DFT results

r2SCAN+rVV10 run on fluorinated α-Al2O3(0001), with 5.1 terminal F and 5.1 bridging F per nm², surface Al atom (bonded to 5 O and F; 3.2 Å below the surface's top heavy atom; one of 14 alike) finished: shortest bond length Al-O = 1.77 Å, longest bond length Al-O = 1.97 Å, bond length Al-F = 1.89 Å